Within BLYP, LaB6 (space group #221) is found to have a formation energy of -0.6 eV/atom. As measured, it has a formation enthalpy of -400 kJ/mol (cubic hexaboride).

Within DFT-PBEsol, PbSn2 (space group #3) is found to have a formation energy of 0.0 eV/atom.

Within r²SCAN+rVV10, In2ClI (space group #38) is found to have a formation energy of -0.8 eV/atom.

Within DFT-PBEsol, Li2MnCl4 (space group #65) is found to have a formation energy of -1.5 eV/atom.

Within DFT (LDA), WReS3Te (space group P3m1) (remark: doubtful: it includes the strain energy of another functional's geometry) is found to have a formation energy of -0.4 eV/atom.

GdSmCo17 (space group #160) was studied in PBE+U, where its formation energy equals -0.1 eV/atom.

SnPb4Ge5 (space group #82) was studied in PET-OMat-S (machine-learned potential), where its formation energy equals 0.2 eV/atom.

Within PBE+D3, KNa7B4O10 (space group P1) (remark: doubtful: it includes the strain energy of another functional's geometry) is found to have a formation energy of -2.1 eV/atom.

Within DFT-PBE, TiO2 (anatase) is found to have a formation energy of -3.1 eV/atom. Experimentally, it has a formation enthalpy of -939.7 kJ/mol (anatase, 298 K).

SrLiSn (space group P63/mmc) was studied in DFT-PBEsol, where its formation energy equals -0.6 eV/atom.

Within DFT-PBEsol, K2BiNbO6 (space group #25) is found to have a formation energy of -1.9 eV/atom.

Within DFT-r2SCAN, GaAl4P5 (space group #160) (remark: doubtful: it includes the strain energy of another functional's geometry) is found to have a formation energy of -0.7 eV/atom.

Within MACE-MPA-0 (machine-learned potential), rocksalt WN is found to have a formation energy of 0.2 eV/atom. Measurements on WN (phase not stated) find a formation enthalpy of -24 kJ/mol.

Ga3Sb2P5 (space group R3m) was studied in PET-OMAD-S (machine-learned potential), where its formation energy equals -0.1 eV/atom.

Within DFT (LDA), HfCrN2 (space group #123) (remark: doubtful: it includes the strain energy of another functional's geometry) is found to have a formation energy of -1.4 eV/atom.

Within PET-MAD-S 1.6 (machine-learned potential), InBNSb (space group #25) is found to have a formation energy of 0.0 eV/atom.

GeSi2C2Sn (space group #156) was studied in DFT-r2SCAN, where its formation energy equals 0.4 eV/atom.

Within PBE+D3(BJ), BP (space group #187) is found to have a formation energy of 0.8 eV/atom. Experimentally, BP (cubic, F-43m) has a formation enthalpy of -115.5 kJ/mol (298 K).

HfTi6N7 (space group C2/m) was studied in SevenNet-0 (machine-learned potential), where its formation energy equals -1.8 eV/atom.

SnGe (space group #194) was studied in DFT-PBE (remark: doubtful: it includes the strain energy of another functional's geometry), where its formation energy equals 0.2 eV/atom.

Within DFT-PBEsol, CdZn2O3 (space group #119) is found to have a formation energy of -1.3 eV/atom.

ZnIn2SiO6 (space group #123) was studied in SevenNet-0 (machine-learned potential), where its formation energy equals -1.3 eV/atom.

SnO2 (space group #152) was studied in DFT (LDA), where its formation energy equals -1.5 eV/atom. In the lab, SnO2 (tetragonal, P42/mnm) shows a formation enthalpy of -580.7 kJ/mol (298 K).

Within PET-MAD-S 1.6 (machine-learned potential), 4H-SiC (space group #186) (remark: doubtful: it includes the strain energy of another functional's geometry) is found to have a formation energy of -0.3 eV/atom. As measured, it has a formation enthalpy of -66.6 kJ/mol (4H).

In2Te3 (space group I41/amd) was studied in PET-OMat-S (machine-learned potential) (remark: doubtful: it includes the strain energy of another functional's geometry), where its formation energy equals -0.1 eV/atom. In the lab, In2Te3 (F-43m) shows a formation enthalpy of -45.8 kcal/mol, or -0.397 eV/atom (298 K).

Within DFT-PBEsol, Sc3AlO6 (space group #8) is found to have a formation energy of -3.4 eV/atom.

Within DFT-PBEsol, β-NiMn is found to have a formation energy of 0.0 eV/atom.

Within MACE-MPA-0 (machine-learned potential), KBaHfNbO6 (space group #216) is found to have a formation energy of -3.1 eV/atom.

Within DFT-PBEsol, HfSnGe2O8 (space group #35) is found to have a formation energy of -2.2 eV/atom.

Within DFT-PBE, LuWAs3 (space group #167) (remark: doubtful: it includes the strain energy of another functional's geometry) is found to have a formation energy of -0.2 eV/atom.

Within rev-vdW-DF2, Ag3Li3Ga2 (space group #187) (remark: doubtful: it includes the strain energy of another functional's geometry) is found to have a formation energy of -0.2 eV/atom.

Within DFT-PBEsol, AuInTe2 (space group #140) (remark: doubtful: it includes the strain energy of another functional's geometry) is found to have a formation energy of 0.2 eV/atom.